Simulation summary

According to r²SCAN, an O atom (bonded to 1 In, 1 Ga and 2 Zn; 2.67 Å from the defect) at interstitial H (charge +1; as a hydroxyl; nearest metals Zn at 2.4 Å, In at 2.6 Å, In at 2.7 Å, Ga at 2.9 Å and In at 3.4 Å) in amorphous InGaZnO4 of low density (5.53 g/cm³) (remark: such values missed their lab check; a learned potential made the glass; includes a lasting rearrangement of the glass) has a quadrupole coupling C_Q of ¹⁷O of 3.65 MHz and a field-gradient asymmetry η of 0.46.